DFT results

Crystal	Case	Functional	Length of the Ga-H bond before it breaks [Å]
H-terminated GaN(0001)	reaction H* → H(g) (desorption of a radical) at a surface Ga atom, 0.75 ML H coverage, 1.05 nm² surface cell	r2SCAN+rVV10	1.55